First-principles data

* Zr2Pb (I4/mcm): PET-OMat-S (machine-learned potential) formation energy -0.14 eV/atom
* Pb₂Si₃O₈ (C2/m, monoclinic): LDA (remark: doubtful: it includes the strain energy of another functional's geometry) formation energy -2.56 eV/atom
* CoPdSn6 (R-3): rev-vdW-DF2 (remark: doubtful: it includes the strain energy of another functional's geometry) formation energy -0.10 eV/atom
* Li₃Zn (Fm-3m, cubic): r²SCAN formation energy -0.07 eV/atom
* FeCoPd4 (P21/m): PET-OMat-S (machine-learned potential) formation energy -0.03 eV/atom
* Ag₂ZnSnS₂Te₂ (Ama2, orthorhombic): LDA (remark: doubtful: it includes the strain energy of another functional's geometry) formation energy -0.14 eV/atom
* Ca₂NiPdO₆ (R3, rhombohedral): PBEsol formation energy -1.59 eV/atom
* Fe₂InSe₂ (I4/mmm, tetragonal): revTPSS formation energy -0.17 eV/atom
* HfZrSeS₅ (Pm, monoclinic): rev-vdW-DF2 formation energy -1.35 eV/atom
* SrNa₂S₂ (P-3m1, trigonal): r²SCAN formation energy -1.74 eV/atom
* MnIrP (P-62m): optB88-vdW (remark: doubtful: it includes the strain energy of another functional's geometry) formation energy -0.36 eV/atom
* SrScAgTe₃ (C2/m, monoclinic): MACE-MPA-0+D3(BJ) (machine-learned potential) formation energy -1.08 eV/atom
* Nb2C (P-3m1): PET-MAD-S 1.6 (machine-learned potential) formation energy -0.61 eV/atom; vs measured: Nb2C (Co2N type): formation enthalpy = -44.5 kcal/mol (298 K)
* Ba3As2Sb (P-62m): HSE06 (remark: doubtful: it includes the strain energy of another functional's geometry) formation energy -1.21 eV/atom
* SrLuFe2O5 (P4/mmm): r²SCAN formation energy -2.48 eV/atom
* In3Ga5As7Sb (Pm): LAK (remark: doubtful: it includes the strain energy of another functional's geometry) formation energy -0.38 eV/atom
* Li₂SrCrO₄ (I-42m, tetragonal): SCAN (remark: doubtful: it includes the strain energy of another functional's geometry) formation energy -2.55 eV/atom
* AuBi₃O₆ (P2/m, monoclinic): TM formation energy -1.07 eV/atom
* TeAsI (P3m1, trigonal): RPA@r²SCAN formation energy -0.18 eV/atom
* PbB₂F₈ (P-3m1, trigonal): r²SCAN (remark: doubtful: it includes the strain energy of another functional's geometry) formation energy -2.93 eV/atom
* Ti4NbN4 (I4/m): r²SCAN+SOC formation energy -1.72 eV/atom
* Hf₅Sc₂N₃ (R-3m, rhombohedral): PBEsol formation energy -1.19 eV/atom
* Al4ZrGeO10 (Amm2): HSE06 (remark: doubtful: it includes the strain energy of another functional's geometry) formation energy -2.94 eV/atom
* 18R-ZnS: r²SCAN formation energy -0.98 eV/atom; vs measured: ZnS (zincblende, F-43m): formation enthalpy = -206 kJ/mol (298.15 K)